At the ωB97M-V/SMD//B3LYP-D4 level, the aqueous cleavage of the Ge-H bond of Ge(SiH3)3-H (a cluster model of SiGe) by OH⁻ with N(CH3)4⁺ (3 further explicit waters, etchant at 1 mol/L, its parts already together, direct path with no adduct) (remark: this method missed its lab check; the change with temperature is unreliable; rough, as its top isn't a saddle; ωB97M-V's barriers for Ge and SiGe are far above those from measured etch rates) shows a ΔG‡ at 80 °C (maximum rise in G from the reactants or any prior minimum) of 126.7 kJ mol⁻¹ and a log10 of the pseudo-first-order Eyring rate constant per bond in s⁻¹ at 80 °C and 1 mol/L preassociated etchant of -5.9.

At the HSE06 level, C on O's site next to interstitial Cu in α-Al2O3 in R-3c (in its lowest form at each charge) (remark: the supercell may bias an open shell's anisotropy; not checked against measurements) shows a ΔEf (q = 0) at a hydrostatic volume change ΔV/V0 = -1.5% of 387 meV, a ΔEf (q = 0) at a hydrostatic volume change ΔV/V0 = +1.5% of -378 meV, a change in defect formation energy at -2% biaxial strain in the (001) plane for charge state 0 of 556 meV, a change in defect formation energy at +2% biaxial strain in the (001) plane for charge state 0 of -521 meV, a formation enthalpy change of the defect in charge state 0 with uniaxial loading along [100] to -1% strain, preferred orientation of 71 meV and a formation enthalpy change of the defect in charge state 0 with uniaxial loading along [100] to +1% strain, preferred orientation of -114 meV.

According to LDA, La-doped polar orthorhombic ZrO₂ (Pca2₁) with La on 6.25% of cation sites and charge-compensating vacancies on 1.56% of O sites ((111) film at 0% biaxial strain, one quasi-random Zr30La2O63 cell, uniform polarization reversal through the tetragonal structure) (remark: the same calculation in r2SCAN+rVV10 missed its lab check; real films switch at far lower fields) has an intrinsic coercive field from the maximum slope of the switching path, forward of 17.0 MV/cm and an intrinsic coercive field from the maximum slope of the switching path, backward of 6.0 MV/cm.

At the r2SCAN+rVV10 level, a C atom (bonded to O and 2 C, and to N of the surface) of intact adsorbed hexafluoroacetylacetone (enol) on pristine AlN (10-10) facet (coverage 1.08 per nm²) (remark: at best metastable, as a reacted form is lower) shows a C–O bond length of 1.41 Å, a shortest C–C bond length of 1.51 Å, a maximum bond distance r_max(C–C) of 1.56 Å, a length of the C-N bond to the substrate of 1.50 Å and a vertical position with respect to the top non-H surface atom prior to adsorption of 1.7 Å.

According to r2SCAN, an O atom (bonded to 1 In, 1 Ga and 1 Zn at 1.87 to 2.03 Å) in amorphous In-Ga-Zn oxide (In:Ga:Zn = 1:3:2) (defect-free, quenched sample 6) (remark: such values missed their lab check; a learned potential made the glass) has an oxygen-17 quadrupolar coupling C_Q of 5.64 MHz and a η (EFG) of 0.58.

According to r2SCAN, a Zn atom (bonded to 4 O and 1 H; to 5 O without the defect; 1.93 Å from the defect) at an O vacancy holding two H (charge 0; as two H on metals; the missing O was bonded to 2 In and 2 Zn; nearest metals In at 2.1 Å, Zn at 2.2 Å, Zn at 2.4 Å, In at 2.8 Å and Zn at 3.0 Å) in a-InZnO (In:Zn = 1:2) (remark: such values missed their lab check; a learned potential made the glass; includes a lasting rearrangement of the glass) has a ⁶⁷Zn quadrupolar coupling constant C_Q of 9.9 MHz and a η (EFG) of 0.26.

According to PBE0-D3(BJ)/SMD//B3LYP-D4, the aqueous cleavage of the Ge-O bond of Ge(GeH3)2(OH)-OGeH3 (a cluster model of germanium's native oxide) by H2O2 (keeping its O-O bond) (3 further explicit waters, etchant at 1 mol/L, associative path) (remark: this method missed its lab check) has a ΔG‡ at 25 °C (maximum rise in G from the reactants or any prior minimum) of 83.9 kJ mol⁻¹ and a log10 of the per-bond transition state theory rate in s⁻¹ at 25 °C in 1 M etchant of -1.9.

At the rev-vdW-DF2 level, chd adsorbed on Mo(110) precovered with 10.7 O per nm² (1.12 nm² cell, chd: 1,3-cyclohexadiene) (remark: the layer rearranges into a higher form than its reference, and a lower one may exist; the layer has a lower arrangement that the search missed) shows a Bader net charge Q_ads of -0.47 e, a ΔΦ (after minus before adsorption) of -0.84 eV and a highest harmonic wavenumber of the adsorbate of 3074 cm⁻¹.

According to PBEsol, the band of the antisymmetric deformation of CH3 bonded to Si (6 modes per cell) at the reacting site after the step O-H* + SiMe3(NMe2) → O-SiMe3* + HNMe2 on amorphous HfO₂ with 6.7 OH/nm² (1.2 nm² cell) (remark: not checked against measurements; one small patch, and a learned potential made the glass; the product may have lower forms) has an infrared intensity per cell for polarization perpendicular to the surface of 8.7 km/mol.

According to PBEsol, the band of the antisymmetric deformation of SiH3 bonded to C (2 modes per cell) at the reacting site after the step Si2H6(g) → SiH3* + SiH3* (at the two atoms of one dimer (bare Si and bare C)) on otherwise H-covered Si(001)-2×1 (2.4 nm² cell) (remark: not checked against measurements; the product may have lower forms; rough, from few k-points) has a per-cell infrared absorption intensity summed over x and y in the surface plane of 120 km/mol.

According to r2SCAN+rVV10//rev-vdW-DF2, the reaction Ir(hfac)(CO)2(g) + 8 O3(g) + 5/2 H2(g) → Ir(s) + 5 CO2(g) + 2 CO(g) + 8 O2(g) + 6 HF(g) (hfac: hexafluoroacetylacetonate) (remark: this method missed its lab check, putting depositions too far uphill) has an electronic energy of reaction of -32.07 eV, a reaction Gibbs energy at 200 °C with all gaseous species at partial pressures of 1 bar of -38.69 eV, a reaction Gibbs energy at 300 °C with all gaseous species at partial pressures of 1 bar of -40.11 eV and a reaction Gibbs energy at 400 °C with all gaseous species at partial pressures of 1 bar of -41.51 eV.

According to r2SCAN, a Ga atom (neighbours O at 1.81, 1.82 and 1.86 Å; H at 1.67 Å; nearest metal Ga at 3.12 Å; 1.67 Å from the defect) at an O vacancy holding two H (charge 0; as two H on metals; the missing O was bonded to 3 Ga; nearest metals Ga at 1.8 Å, Ga at 2.1 Å, Ga at 2.2 Å, Zn at 3.4 Å and Ga at 3.5 Å) in a-GaZnO (Ga:Zn = 2:1) (remark: such values missed their lab check; a learned potential made the glass) has a nuclear quadrupole coupling constant C_Q of ⁷¹Ga of 20.6 MHz and a η (EFG) of 0.34.

At the r2SCAN+rVV10 level, the ligand transfer F* + SiCl3(CH3) → Cl* + SiFCl2(CH3), which hands Cl to a top Hf atom (originally bonded to 6 F) on HfF₄(100) facet (1.52 nm² cell) shows a r(Cl-Hf) at the TS, bond formed of 2.52 Å, a r(Si-F) at the TS, bond formed of 1.99 Å, a Si-Cl separation at the saddle point (bond broken in the reaction) of 2.39 Å, a F-Hf separation at the saddle point (bond broken in the reaction) of 2.06 Å and a lower bound on the imaginary frequency of the transition state of 102 cm⁻¹.

According to BEEF-vdW + harmonic transition-state theory on rescaled rev-vdW-DF2 geometries and vibrations, H penetration into Ru(10-10) (the most weakly bound atom of an adsorbed layer of 10.1 H atoms/nm² (7 per cell), with the others left on the surface, from its most stable site up to 2.15 Å deep to that 2.15 to 4.3 Å deep, no tunneling) (remark: not checked against measurements; the saddle leads to a state with another adatom moved) has a log₁₀[k(200 °C)/s⁻¹] of 5.5, a log₁₀[k(300 °C)/s⁻¹] of 6.8 and a log₁₀[k(400 °C)/s⁻¹] of 7.7.

According to r2SCAN, an O atom (bonded to 3 In and 1 Ga; 3.98 Å from the defect) at interstitial H (charge -1; as H on metal; nearest metals Ga at 1.6 Å, In at 2.1 Å, Ga at 3.0 Å, Ga at 3.0 Å and Ga at 3.3 Å) in a-InGaO (In:Ga = 1:5) (remark: such values missed their lab check; a learned potential made the glass; usually not the lowest form at this charge) has an oxygen-17 quadrupolar coupling C_Q of -3.76 MHz and a η (EFG) of 0.38.

At the r2SCAN level, Co occupying Ru sites at the coincidence-lattice interface of RuAl(110) against N-terminated TiN(111) (one solute atom per 1.64 nm², matched at 13:21 surface cells, rotated by 11.3°, TiN strained by 1.7% and -1.2%) (remark: not checked against measurements; an idealized interface, with no sites tried inside the TiN) shows a minimum segregation energy over all sites, relative to a substitutional site in bulk RuAl (negative if bound) of -0.61 eV.

According to rev-vdW-DF2, the band of the antisymmetric deformation of CH3 bonded to N (mixed with the antisymmetric deformation of CH3 bonded to C; 2 modes per cell) at the reacting site after the step N-Hf(NH2)(NEtMe)2* + NH3 → N-Hf(NH2)2(NEtMe)* + HNEtMe (earlier: Hf(NEtMe)4 binds at N-H and loses NEtMe as HNEtMe, then NH3 replaces the grafted group's NEtMe with NH2, releasing HNEtMe) on (0001) surface of β-Si₃N₄ bearing 6.0 NH₂ and 6.0 NH per square nanometer (1.5 nm² cell) (remark: such values missed their lab check in r2SCAN+rVV10; the product may have lower forms) has an intensity-weighted band centre (harmonic) of 1439 cm⁻¹.

According to r2SCAN, an O atom (bonded to 1 In, 1 Ga and 1 Zn at 1.84 to 2.06 Å) in amorphous In-Ga-Zn oxide (In:Ga:Zn = 2:3:1) (defect-free, quenched sample 8) (remark: such values missed their lab check; a learned potential made the glass) has an oxygen-17 quadrupolar coupling C_Q of 5.63 MHz and a η (EFG) of 0.50.

According to ωB97M-V/SMD//B3LYP-D4, aqueous OH⁻ attack on the Si-H bond of the H-rich nitride or polysilazane model cluster SiH₂(NH₂)-H (3 further explicit waters, etchant at 1 mol/L, associative path) (remark: this method missed its lab check) has a gas-phase electronic energy component of the Gibbs free energy of activation at 25 °C of -54.0 kJ mol⁻¹, a ΔΔG‡_solv (continuum model, 25 °C) of 39.0 kJ mol⁻¹, a ZPE part of the Gibbs barrier (25 °C) of 10.8 kJ mol⁻¹, a thermal enthalpy contribution to the Gibbs free energy of activation at 25 °C of -3.3 kJ mol⁻¹ and an activation entropy term −TΔS‡ at 25 °C of 52.4 kJ mol⁻¹.

According to harmonic transition-state theory on optB88-vdW//rev-vdW-DF2, the reaction Al(CH3)3* → Al(CH3)2* + CH3* on Al/Ni-terminated NiAl(110) precovered with 2.4 dmap per nm² (1.64 nm² cell, dmap: 1-dimethylamino-2-propoxide) (remark: the same calculation in rev-vdW-DF2 missed its lab check on clean surfaces' barriers; the layer has a lower arrangement that the search missed; the saddle has no imaginary mode on a rigid slab; any barrier to entering the layer is left out) has a log10 of the probability of reaction per impinging gas molecule at 300 °C, provided the layer does not block it of -4.9.

At the rev-vdW-DF2 level, the TS for S hopping inward at the stepped Rh(211) face (1.4 S atoms/nm², between its most stable site up to 2.15 Å deep and that 2.15 to 4.3 Å deep) (remark: the saddle leads to a state with a displaced host atom) shows a smaller of the two sulfur normal-mode frequencies transverse to the reaction path with the host immobilized of 393 cm⁻¹ and a higher frequency of the two S modes orthogonal to the reaction coordinate in a rigid host of 443 cm⁻¹.

At the ωB97M-V/SMD//B3LYP-D4 level, transition state 2 of the aqueous-phase Si(GeH₃)(OH)₂-GeH₃ + HF reaction (Si–Ge scission, cluster model of SiGe) (4 further explicit waters, etchant at 1 mol/L, associative path; at this point: Si-Ge breaks) shows a WBI of the Si–Ge bond to the leaving group of 0.29, a partial charge on the central Si from IAO population analysis of 1.50 e and a partial charge on the leaving germanium from intrinsic atomic orbital analysis of -0.30 e.

According to RPBE on r2SCAN+rVV10 geometries, single Sc atom on free-standing ML 1T-HfS₂ with a top-bottom S vacancy pair at the shortest possible separation (remark: the same calculation in r2SCAN+rVV10 missed its lab check; a site away from the opening is lower) has a binding energy at the most stable site, relative to the free atom (positive = bound) of 4.03 eV and an energy at the most stable site relative to an adatom on the pristine sheet of -0.22 eV.

According to PBE0-D3(BJ)/SMD//B3LYP-D4, Ge-N scission by HF₂⁻ at an oxidized Ge nitride surface (aqueous, cluster model GeF₃-NH₂) (3 further explicit waters, etchant at 1 mol/L, an alternative to the lowest path found, associative path) (remark: this method missed its lab check; rough, as a constrained structure stands in for a saddle) has a ΔG‡ at 25 °C (maximum rise in G from the reactants or any prior minimum) of 87.4 kJ mol⁻¹.

According to RPBE//rev-vdW-DF2, the reaction 1.362 W(s) + HCHO(g) → 0.02128 W17O47(s) + WC(s) + H2(g) (remark: not checked against measurements) has an electronic energy of reaction of -1.68 eV, a reaction Gibbs energy at 200 °C with all gaseous species at partial pressures of 1 bar of -1.52 eV, a reaction Gibbs energy at 300 °C with all gaseous species at partial pressures of 1 bar of -1.45 eV and a reaction Gibbs energy at 400 °C with all gaseous species at partial pressures of 1 bar of -1.39 eV.

According to r2SCAN+rVV10, two GaSe-type Ga₂SeTe layers, Se-Ga-Ga-Te (from the bottom) on Te-Ga-Ga-Se (from the bottom), AbbA BccB stacked (sites lettered from the bottom, anions in capitals) (remark: not checked against measurements) has a VBM energy at 0.07 of the way from Γ to K, with the vacuum level above the slab set to zero of -5.216 eV, a projected weight of the highest-energy valence band state on layer 1 from the bottom of 50 %, a projected weight of the highest-energy valence band state on layer 2 from the bottom of 50 %, a Γ-point CB edge position vs. top vacuum level of -3.754 eV, a contribution of layer 1 from the bottom to the conduction band minimum of 48 % and a contribution of layer 2 from the bottom to the conduction band minimum of 52 %.

At the LDA level, polar o-ZrO₂ with 6.25% of the cations replaced by Sn ((001) film at +2% biaxial strain, one quasi-random Zr30Sn2O64 cell) (remark: not checked against measurements) shows a mean static dielectric constant at fixed strain of 26.6, an out-of-plane static relative permittivity of the film, strain-clamped of 28.2, an ε∞ (mean) of 5.47, a clamped static relative permittivity along a (long axis) of 21.7, a static dielectric tensor component ε22 at constant strain of 29.8 and a static dielectric constant along the polar c axis at fixed strain of 28.2.

According to HSE06, the arsenic vacancy near the interface between Al₂O₃ and Ga-terminated GaAs(001) (4.7 Å into the GaAs from interface 1, the upper cation-terminated (001) face of GaAs against Al2O3, at a site bonded to 4 Ga) (remark: one site in one model; a metastable level; this method missed its lab check; includes rebonding) has a vertical CTL from q = +1 to q = 0 with respect to the GaAs VBM of 1.26 eV, a lattice relaxation energy following the vertical +1 → 0 transition of 0.54 eV, a vertical CTL from q = 0 to q = +1 with respect to the GaAs VBM of 0.27 eV, a lattice relaxation energy following the vertical 0 → +1 transition of 0.44 eV and a mass-weighted distortion ΔQ (+1/0) of 6.0 amu^½ Å.

According to r2SCAN+rVV10, the band of the Al-O stretch of O bonded to Al and Ga (mixed with the Ga-O stretch of O bonded to Al and Ga; one mode per cell) at the reacting site after the step AlMe2* → AlMe* + Me* (earlier: AlMe3 monomer dissociates at its bond to Me) on pristine amorphous InGaZnO₄ (1.2 nm² cell) (remark: such values missed their lab check in r2SCAN+rVV10; one small patch, and a learned potential made the glass; the product may have lower forms) has a band position (harmonic approximation) of 947 cm⁻¹.

At the RPBE on r2SCAN geometries level, dissolved La in MoP in P-6m2 (rich limits set by the pure elements or spontaneous vacancies, ignoring other compounds) (remark: the same calculation in r2SCAN missed its lab check; this route is in doubt) shows an activation energy for Mo-vacancy-mediated diffusion at equilibrium under Mo-rich conditions, referenced to the most stable site of 5.38 eV and an equilibrium activation energy for diffusion by the Mo vacancy mechanism, relative to its most stable site (P-rich limit) of 4.12 eV.

According to RPBE on rescaled r2SCAN geometries, a freestanding [010]-oriented nanowire, 1.36 nm in diameter, of PdSi in Pnma (34 atoms per repeat, as Pd17Si17, 300 K, current along the wire) (remark: not checked against measurements) has a ballistic conductance at -0.2 eV relative to the Fermi level of 7.73 G₀, a ballistic conductance at -0.1 eV relative to the Fermi level of 8.00 G₀, a ballistic conductance at +0.1 eV relative to the Fermi level of 7.11 G₀ and a ballistic conductance at +0.2 eV relative to the Fermi level of 7.60 G₀.

According to r2SCAN+rVV10, the reaction HBr(g) → Br(surface) + 1/2 H2(g) on initially bare CoSi2(111), ending in a Si-Co-Si trilayer, after adsorbing 3.6 Br per nm² (1.10 nm² cell) (remark: not checked against measurements) has a cumulative average reaction energy up to this coverage, starting from zero of -1.38 eV.